Formula & Symmetry & System & Method & Semilocal ionisation energy [eV] & Semilocal electron affinity [eV] \\
\hline
Ba₃MoO₆ & #148 & (213̄4) surface, against: CdTe & r2SCAN+rVV10 & 4.38 & 1.61 \\
BiNa₃O₄ & #13 & (101̄) surface, atoms: as cut, against: water & r2SCAN+rVV10 & 5.66 & 4.00 \\